Simulation summary

We ran r2SCAN on Ba2Pd4GeAs3 (space group P-4m2, tetragonal) and found that its volume is 21.1 Å³/atom.
When La2AgGa3Al4 (space group P-4m2, tetragonal) is calculated with r2SCAN, the volume is 20.5 Å³/atom.
When HfZrFeGe2 (space group C2/m) is calculated with r2SCAN, the volume is 17.0 Å³/atom.
We ran r2SCAN+rVV10 on Ca3AlAs3 (space group Cmce, orthorhombic) and found that its volume is 25.0 Å³/atom.